Simulation summary

r²SCAN run on Am2SrBaO6 in P21/m, No. 11 finished: nearest neighbours (Am–O) = 2.16 Å, nearest neighbours (Sr–O) = 2.54 Å, nearest neighbours (Ba–O) = 2.67 Å
r²SCAN run on LaFe3Al9 in C2/m finished: nearest neighbours (Fe–Al) = 2.53 Å, nearest neighbours (Fe–Fe) = 2.53 Å, nearest neighbours (La–Al) = 3.13 Å
r²SCAN run on RaAg2GeS4 in I-42m finished: nearest neighbours (Ge–S) = 2.22 Å, nearest neighbours (Ag–S) = 2.62 Å, nearest neighbours (Ra–S) = 3.29 Å
r2SCAN+U run on FeNi2Na3O6 in C2/m, No. 12 finished: nearest neighbours (Ni–O) = 1.91 Å, nearest neighbours (Fe–O) = 2.00 Å, nearest neighbours (Na–O) = 2.28 Å
r²SCAN run on Co2Fe7Sc3 in R-3m, No. 166 finished: nearest neighbours (Fe–Co) = 2.42 Å, nearest neighbours (Fe–Fe) = 2.47 Å, nearest neighbours (Sc–Co) = 2.87 Å, nearest neighbours (Sc–Fe) = 2.87 Å
r²SCAN run on Zn3Ba4Si in Pmm2, No. 25 finished: nearest neighbours (Zn–Zn) = 2.47 Å, nearest neighbours (Zn–Si) = 2.48 Å, nearest neighbours (Ba–Si) = 3.38 Å, nearest neighbours (Ba–Zn) = 3.38 Å
r²SCAN run on Au3Sr6N in P21/c, No. 14 finished: nearest neighbours (Sr–N) = 2.60 Å, nearest neighbours (Sr–Au) = 3.09 Å
r²SCAN run on Li4TeS in P4/mmm, No. 123 finished: nearest neighbours (Li–S) = 2.56 Å, nearest neighbours (Li–Te) = 2.73 Å
r2SCAN+rVV10 run on Ba2AuInTe5 in Cmc21 finished: nearest neighbours (In–Te) = 2.78 Å, nearest neighbours (Au–Te) = 2.84 Å, nearest neighbours (Te–Te) = 2.98 Å, nearest neighbours (Ba–Te) = 3.45 Å
r²SCAN run on CuAu2Zn3 in Cmmm finished: nearest neighbours (Cu–Zn) = 2.63 Å, nearest neighbours (Au–Zn) = 2.66 Å
r2SCAN+rVV10 run on Cs2PuCl6 in Fm-3m finished: nearest neighbours (Pu–Cl) = 2.59 Å, nearest neighbours (Cs–Cl) = 3.70 Å
r²SCAN run on GdNdLi2F8 in I-4, No. 82 finished: nearest neighbours (Li–F) = 1.89 Å, nearest neighbours (Gd–F) = 2.29 Å, nearest neighbours (Nd–F) = 2.34 Å